DFT results

BLYP run on tetragonal TlCuZrN2 (P-4m2, no. 115) finished: energy of formation = -0.50 eV/atom
PBE+D3(BJ) run on ZrHfO4 (P-3m1) finished: energy of formation = -3.25 eV/atom
revPBE run on trigonal MgZnO2 (P3m1, no. 156) finished: energy of formation = -1.90 eV/atom
MACE-MPA-0+D3(BJ) (machine-learned potential) run on cubic CaMgFeH6 (F-43m, no. 216) finished: energy of formation = -0.55 eV/atom